Simulation summary

At the rSCAN level, monoclinic As4 Cl4 S1 Se3 (space group Cm, no. 8) (remark: doubtful: it includes the strain energy of another functional's geometry) shows a formation energy of -0.40 eV per atom.
At the SevenNet-l3i5 (machine-learned potential) level, monoclinic Cs2 Mg1 Pb1 S2 Se2 (space group C2, no. 5) shows a formation energy of -0.87 eV per atom.
At the DFT-HSE06 level, tetragonal Ca1 Ga6 (space group P4/mmm, no. 123) shows a formation energy of -0.27 eV per atom.
According to PET-OMat-S (machine-learned potential), WRuIr2 (space group Amm2) has a formation energy of -0.34 eV per atom.